HSEsol run on Zn8Cu16PbSi7Te32 [P-42m] finished: ρ = 5.90 g/cc, E_compound − E_competing phases = 10 meV per atom
r2SCAN+rVV10 run on Al31GaSb38 [R3] finished: ρ = 4.41 g/cc, E_compound − E_competing phases = 35 meV per atom, cohesive energy E_c = 3.40 eV per atom
r²SCAN run on Ta4Ti8Sc4Zn7MgO40 [P2] finished: E_f = -3.0 eV per atom
r2SCAN+rVV10 run on garnet-type Fe3Na3Te2O12 finished: E_f = -1.6 eV per atom
r2SCAN+rVV10 run on Ra3Ge2Si2Se [I4cm], neutral Se vacancy, Se-rich finished: E_form = 4.7 eV
r²SCAN run on MgTi4N5 [Immm] finished: net magnetic moment μ = 0.0 Bohr magnetons per atom
r2SCAN+D4 run on Ta4TeSe4S3 [R3m] finished: modulus of rigidity = 24 GPa, elastic modulus = 59 GPa
r²SCAN run on Y2Cr2C3 [C2/m] finished: average volume per atom = 14 Å^3/atom
GGA-PBEsol run on Au2Ta [P6222] finished: E_f = 0.0 eV per atom
r2SCAN+rVV10 run on InSiAsO6 [P312] finished: net magnetic moment μ = 0.0 Bohr magnetons per atom
r2SCAN+U+rVV10 run on Co7K4O14 [R3] finished: net magnetic moment μ = 0.0 Bohr magnetons per atom
r2SCAN+rVV10 run on Bi2GeTe5 [P-1] finished: modulus of rigidity = 11 GPa, elastic modulus = 29 GPa